Calculated properties

| crystal | symmetry | system | method | remark | surface energy [J/m2] |
|---|---|---|---|---|---|
| Mg3(AsO4)2 | Cmce | (130) surface | r2SCAN+U | - | 1.0 |
| ScGeTe$_{4}$ (041) | Cmc2$_{1}$ | - | r2SCAN+rVV10 | - | 0.2 |
| C$_{2}$H$_{4}$O$_{2}$SeS (012) | Pc | - | r2SCAN+rVV10 | - | 0.2 |
| CaPtSi | P213 | (110) surface | r2SCAN | - | 1.2 |
| β-PbO (100) | - | - | r2SCAN+rVV10 | - | 0.2 |
| Na2MoO4 | Fd-3m | (100) surface | r2SCAN | - | 0.5 |
| ThNi$_{4}$B (11$\bar{2}$2) | P6/mmm | no spin | r2SCAN | - | 1.9 |
| Dy2Ir2Sn | C2/c | (11-3) surface | r2SCAN | - | 1.3 |
| In31HfTe16S32 | P1 | (10-1) surface | r2SCAN+rVV10 | - | 0.5 |
| MnZrO$_{3}$ (01$\bar{1}$2) | R3c | - | r2SCAN | may be polar | 1.4 |
| NaAg$_{7}$Ga$_{8}$O$_{16}$ (100) | P1 | - | r2SCAN | - | 1.0 |
| Zr3Bi2Te | Cmcm | (010) surface | r2SCAN | - | 0.6 |
| Cu$_{4}$ZrTe$_{4}$ (110) | P$\bar{4}$3m | - | r2SCAN+rVV10 | - | 0.6 |
| MgBeSe$_{2}$ (102) | I$\bar{4}$2d | - | r2SCAN | - | 0.5 |
| MnCo5Al4 | P4/mmm | (105) surface | r2SCAN | - | 2.4 |
| NiTi2O5 | Cmcm | (023) surface | r2SCAN | - | 0.9 |
| Zr$_{2}$WSi$_{2}$ (111) | P4/mbm | - | r2SCAN | - | 2.3 |
| Cs$_{2}$Au$_{3}$Bi$_{5}$ (211) | Ibam | - | r2SCAN+rVV10 | - | 0.4 |
| Y$_{3}$Zr$_{2}$N$_{4}$ (101) | C2/m | - | r2SCAN | - | 1.4 |
| Ag$_{2}$CdSiTe$_{4}$ (101) | I$\bar{4}$ | - | r2SCAN+rVV10 | - | 0.4 |
| Zr$_{3}$Cu$_{2}$Zn (110) | Fd$\bar{3}$m | - | r2SCAN | - | 1.8 |
| La3C2 | R-3m | (11-20) surface | r2SCAN+D4 | - | 1.0 |
| HfPtZn$_{2}$ (331) | Fm$\bar{3}$m | - | r2SCAN | perhaps lowered by a distortion | 1.3 |
| InV$_{2}$O$_{6}$ (11$\bar{2}$) | C2/m | - | r2SCAN | may be polar | 0.9 |